{"compound": "pair of neutral Ca and Ta atoms in vacuum", "system": "lowest electronic state found, the interaction energy over the bare nuclei's repulsion", "method": "scalar-relativistic r2SCAN", "remark": "not checked against measurements; lacks spin-orbit coupling, which matters here", "screening function (1.6 Å apart)": 0.000778, "screening function (1.8 Å apart)": 0.000326, "screening function (2 Å apart)": 0.000104, "screening function (2.2 Å apart)": -1.59e-05, "screening function (2.4 Å apart)": -8.63e-05}
{"compound": "pair of neutral Cd and Tl atoms in vacuum", "system": "lowest electronic state found, the interaction energy over the bare nuclei's repulsion", "method": "scalar-relativistic r2SCAN", "remark": "not checked against measurements", "screening function (0.9 Å apart)": 0.00832, "screening function (1 Å apart)": 0.00591, "screening function (1.1 Å apart)": 0.00424}
{"compound": "pair of neutral Nb and Tc atoms in vacuum", "system": "lowest electronic state found, the interaction energy over the bare nuclei's repulsion", "method": "scalar-relativistic r2SCAN", "remark": "not checked against measurements", "screening function (0.7 Å apart)": 0.0237, "screening function (0.8 Å apart)": 0.0162, "screening function (0.9 Å apart)": 0.0107}
{"compound": "pair of neutral Li and Hf atoms in vacuum", "system": "lowest electronic state found, the interaction energy over the bare nuclei's repulsion", "method": "scalar-relativistic r2SCAN", "remark": "not checked against measurements", "screening function (0.125 Å apart)": 0.366, "screening function (0.15 Å apart)": 0.314, "screening function (0.2 Å apart)": 0.232, "screening function (0.25 Å apart)": 0.175, "screening function (0.3 Å apart)": 0.137, "screening function (0.35 Å apart)": 0.109}
{"compound": "pair of neutral Co and Ba atoms in vacuum", "system": "lowest electronic state found, the interaction energy over the bare nuclei's repulsion", "method": "scalar-relativistic r2SCAN", "remark": "not checked against measurements", "screening function (0.7 Å apart)": 0.0220, "screening function (0.8 Å apart)": 0.0149, "screening function (0.9 Å apart)": 0.00994}
{"compound": "an isolated pair of neutral H and W atoms", "system": "lowest electronic state found, the interaction energy over the bare nuclei's repulsion", "method": "scalar-relativistic r2SCAN", "remark": "not checked against measurements; lacks spin-orbit coupling, which matters here", "screening function (1 Å apart)": 0.00732, "screening function (1.1 Å apart)": 0.00370, "screening function (1.2 Å apart)": 0.000978, "screening function (1.3 Å apart)": -0.00105, "screening function (1.4 Å apart)": -0.00252}
{"compound": "pair of neutral Rh and Ba atoms in vacuum", "system": "lowest electronic state found, the interaction energy over the bare nuclei's repulsion", "method": "scalar-relativistic r2SCAN", "remark": "not checked against measurements", "screening function (1.4 Å apart)": 0.00139, "screening function (1.5 Å apart)": 0.000846, "screening function (1.6 Å apart)": 0.000465, "screening function (1.8 Å apart)": 2.16e-05, "screening function (2 Å apart)": -0.000168, "screening function (2.2 Å apart)": -0.000228}
{"compound": "pair of neutral Os and Bi atoms in vacuum", "system": "lowest electronic state found, the interaction energy over the bare nuclei's repulsion", "method": "scalar-relativistic r2SCAN", "remark": "not checked against measurements", "screening function (1 Å apart)": 0.00415, "screening function (1.1 Å apart)": 0.00293}
{"compound": "pair of neutral Zr and Tc atoms in vacuum", "system": "lowest electronic state found, the interaction energy over the bare nuclei's repulsion", "method": "scalar-relativistic r2SCAN", "remark": "not checked against measurements", "screening function (0.3 Å apart)": 0.125, "screening function (0.35 Å apart)": 0.0989, "screening function (0.4 Å apart)": 0.0805, "screening function (0.45 Å apart)": 0.0636, "screening function (0.5 Å apart)": 0.0507, "screening function (0.6 Å apart)": 0.0340}
{"compound": "pair of neutral Sn and Os atoms in vacuum", "system": "lowest electronic state found, the interaction energy over the bare nuclei's repulsion", "method": "scalar-relativistic r2SCAN", "remark": "not checked against measurements", "screening function (0.4 Å apart)": 0.0608, "screening function (0.45 Å apart)": 0.0474, "screening function (0.5 Å apart)": 0.0377, "screening function (0.6 Å apart)": 0.0248, "screening function (0.7 Å apart)": 0.0166, "screening function (0.8 Å apart)": 0.0111}
{"compound": "pair of neutral B and Y atoms in vacuum", "system": "lowest electronic state found, the interaction energy over the bare nuclei's repulsion", "method": "scalar-relativistic r2SCAN", "remark": "not checked against measurements", "screening function (0.4 Å apart)": 0.119, "screening function (0.45 Å apart)": 0.0974, "screening function (0.5 Å apart)": 0.0804, "screening function (0.6 Å apart)": 0.0565, "screening function (0.7 Å apart)": 0.0406, "screening function (0.8 Å apart)": 0.0288}
{"compound": "pair of neutral Zn and Hf atoms in vacuum", "system": "lowest electronic state found, the interaction energy over the bare nuclei's repulsion", "method": "scalar-relativistic r2SCAN", "remark": "not checked against measurements", "screening function (0.8 Å apart)": 0.0109, "screening function (0.9 Å apart)": 0.00729}
{"compound": "isolated Ag⁰–Ag⁰ atom pair", "system": "lowest electronic state found, the interaction energy over the bare nuclei's repulsion", "method": "scalar-relativistic r2SCAN", "remark": "not checked against measurements", "screening function (2.4 Å apart)": -0.000125}
{"compound": "pair of neutral Ba and Au atoms in vacuum", "system": "lowest electronic state found, the interaction energy over the bare nuclei's repulsion", "method": "scalar-relativistic r2SCAN", "remark": "not checked against measurements", "screening function (1.5 Å apart)": 0.000882, "screening function (1.6 Å apart)": 0.000598, "screening function (1.8 Å apart)": 0.000249, "screening function (2 Å apart)": 6.5e-05, "screening function (2.2 Å apart)": -3.71e-05, "screening function (2.4 Å apart)": -9.5e-05}
{"compound": "an isolated pair of neutral C and Se atoms", "system": "lowest electronic state found, the interaction energy over the bare nuclei's repulsion", "method": "scalar-relativistic r2SCAN", "remark": "not checked against measurements", "screening function (0.4 Å apart)": 0.115, "screening function (0.45 Å apart)": 0.0923, "screening function (0.5 Å apart)": 0.0750, "screening function (0.6 Å apart)": 0.0511, "screening function (0.7 Å apart)": 0.0362, "screening function (0.8 Å apart)": 0.0257}
{"compound": "pair of neutral Mo and Tc atoms in vacuum", "system": "lowest electronic state found, the interaction energy over the bare nuclei's repulsion", "method": "scalar-relativistic r2SCAN", "remark": "not checked against measurements", "screening function (0.3 Å apart)": 0.124, "screening function (0.35 Å apart)": 0.0984, "screening function (0.4 Å apart)": 0.0794, "screening function (0.45 Å apart)": 0.0626, "screening function (0.5 Å apart)": 0.0503, "screening function (0.6 Å apart)": 0.0341}
{"compound": "pair of neutral Ni and Te atoms in vacuum", "system": "lowest electronic state found, the interaction energy over the bare nuclei's repulsion", "method": "scalar-relativistic r2SCAN", "remark": "not checked against measurements", "screening function (2.2 Å apart)": -0.000317}
{"compound": "an isolated pair of neutral Na and Hg atoms", "system": "lowest electronic state found, the interaction energy over the bare nuclei's repulsion", "method": "scalar-relativistic r2SCAN", "remark": "not checked against measurements", "screening function (2 Å apart)": 0.000399, "screening function (2.2 Å apart)": 0.000204, "screening function (2.4 Å apart)": 9.04e-05, "screening function (2.6 Å apart)": 2.52e-05, "screening function (2.8 Å apart)": -1.06e-05, "screening function (3 Å apart)": -2.89e-05}
{"compound": "pair of neutral Br and Xe atoms in vacuum", "system": "lowest electronic state found, the interaction energy over the bare nuclei's repulsion", "method": "scalar-relativistic r2SCAN", "remark": "not checked against measurements", "screening function (0.7 Å apart)": 0.0243, "screening function (0.8 Å apart)": 0.0170, "screening function (0.9 Å apart)": 0.0121, "screening function (1 Å apart)": 0.00885, "screening function (1.1 Å apart)": 0.00665, "screening function (1.2 Å apart)": 0.00504}
{"compound": "pair of neutral Mg and S atoms in vacuum", "system": "lowest electronic state found, the interaction energy over the bare nuclei's repulsion", "method": "scalar-relativistic r2SCAN", "remark": "not checked against measurements", "screening function (1.5 Å apart)": 0.00299, "screening function (1.6 Å apart)": 0.00141, "screening function (1.8 Å apart)": -0.000641, "screening function (2 Å apart)": -0.00160}
{"compound": "pair of neutral Tc and Lu atoms in vacuum", "system": "lowest electronic state found, the interaction energy over the bare nuclei's repulsion", "method": "scalar-relativistic r2SCAN", "remark": "not checked against measurements", "screening function (0.35 Å apart)": 0.0813, "screening function (0.4 Å apart)": 0.0635, "screening function (0.45 Å apart)": 0.0500, "screening function (0.5 Å apart)": 0.0390, "screening function (0.6 Å apart)": 0.0244, "screening function (0.7 Å apart)": 0.0161}
{"compound": "pair of neutral V and Cu atoms in vacuum", "system": "lowest electronic state found, the interaction energy over the bare nuclei's repulsion", "method": "scalar-relativistic r2SCAN", "remark": "not checked against measurements", "screening function (0.2 Å apart)": 0.251, "screening function (0.25 Å apart)": 0.190, "screening function (0.3 Å apart)": 0.147, "screening function (0.35 Å apart)": 0.117, "screening function (0.4 Å apart)": 0.0950, "screening function (0.45 Å apart)": 0.0757}
{"compound": "an isolated pair of neutral Cd and Au atoms", "system": "lowest electronic state found, the interaction energy over the bare nuclei's repulsion", "method": "scalar-relativistic r2SCAN", "remark": "not checked against measurements", "screening function (0.9 Å apart)": 0.00798, "screening function (1 Å apart)": 0.00565, "screening function (1.1 Å apart)": 0.00402, "screening function (1.2 Å apart)": 0.00287, "screening function (1.3 Å apart)": 0.00204, "screening function (1.4 Å apart)": 0.00144}
{"compound": "pair of neutral Y and Ag atoms in vacuum", "system": "lowest electronic state found, the interaction energy over the bare nuclei's repulsion", "method": "scalar-relativistic r2SCAN", "remark": "not checked against measurements", "screening function (0.7 Å apart)": 0.0242, "screening function (0.8 Å apart)": 0.0165, "screening function (0.9 Å apart)": 0.0112, "screening function (1 Å apart)": 0.00760, "screening function (1.1 Å apart)": 0.00527, "screening function (1.2 Å apart)": 0.00369}
{"compound": "pair of neutral Ti and Re atoms in vacuum", "system": "lowest electronic state found, the interaction energy over the bare nuclei's repulsion", "method": "scalar-relativistic r2SCAN", "remark": "not checked against measurements; r2SCAN's free Ti atom has a configuration that isn't the lowest in CCSD(T); lacks spin-orbit coupling, which matters here", "screening function (1.6 Å apart)": 7.41e-06, "screening function (1.8 Å apart)": -0.000215, "screening function (2 Å apart)": -0.000275}
{"compound": "pair of neutral Ta and Ir atoms in vacuum", "system": "lowest electronic state found, the interaction energy over the bare nuclei's repulsion", "method": "scalar-relativistic r2SCAN", "remark": "not checked against measurements; lacks spin-orbit coupling, which matters here", "screening function (1.8 Å apart)": -6.51e-05, "screening function (2 Å apart)": -0.000141}
{"compound": "pair of neutral As and Te atoms in vacuum", "system": "lowest electronic state found, the interaction energy over the bare nuclei's repulsion", "method": "scalar-relativistic r2SCAN", "remark": "not checked against measurements", "screening function (0.3 Å apart)": 0.124, "screening function (0.35 Å apart)": 0.0980, "screening function (0.45 Å apart)": 0.0625, "screening function (0.5 Å apart)": 0.0501, "screening function (0.6 Å apart)": 0.0339, "screening function (0.7 Å apart)": 0.0237}
{"compound": "pair of neutral Sr and I atoms in vacuum", "system": "lowest electronic state found, the interaction energy over the bare nuclei's repulsion", "method": "scalar-relativistic r2SCAN", "remark": "not checked against measurements", "screening function (1.4 Å apart)": 0.00302, "screening function (1.5 Å apart)": 0.00232, "screening function (1.6 Å apart)": 0.00177, "screening function (1.8 Å apart)": 0.000943, "screening function (2 Å apart)": 0.000412, "screening function (2.2 Å apart)": 7.46e-05}
{"compound": "an isolated pair of neutral K and Xe atoms", "system": "lowest electronic state found, the interaction energy over the bare nuclei's repulsion", "method": "scalar-relativistic r2SCAN", "remark": "not checked against measurements", "screening function (2 Å apart)": 0.00119, "screening function (2.2 Å apart)": 0.000714, "screening function (2.4 Å apart)": 0.000420, "screening function (2.6 Å apart)": 0.000243, "screening function (2.8 Å apart)": 0.000139, "screening function (3 Å apart)": 8e-05}
{"compound": "pair of neutral Ti and Pb atoms in vacuum", "system": "lowest electronic state found, the interaction energy over the bare nuclei's repulsion", "method": "scalar-relativistic r2SCAN", "remark": "not checked against measurements; r2SCAN's free Ti atom has a configuration that isn't the lowest in CCSD(T); lacks spin-orbit coupling, which matters here", "screening function (1.6 Å apart)": 0.00104, "screening function (1.8 Å apart)": 0.000476, "screening function (2 Å apart)": 0.000166, "screening function (2.2 Å apart)": -1.46e-05, "screening function (2.4 Å apart)": -0.000119}
{"compound": "an isolated pair of neutral Li and Y atoms", "system": "lowest electronic state found, the interaction energy over the bare nuclei's repulsion", "method": "scalar-relativistic r2SCAN", "remark": "not checked against measurements", "screening function (2.4 Å apart)": -0.000486}
{"compound": "pair of neutral Cl and Ti atoms in vacuum", "system": "lowest electronic state found, the interaction energy over the bare nuclei's repulsion", "method": "scalar-relativistic r2SCAN", "remark": "not checked against measurements; r2SCAN's free Ti atom has a configuration that isn't the lowest in CCSD(T)", "screening function (0.8 Å apart)": 0.0283, "screening function (0.9 Å apart)": 0.0194, "screening function (1 Å apart)": 0.0136, "screening function (1.1 Å apart)": 0.00994, "screening function (1.2 Å apart)": 0.00708, "screening function (1.3 Å apart)": 0.00476}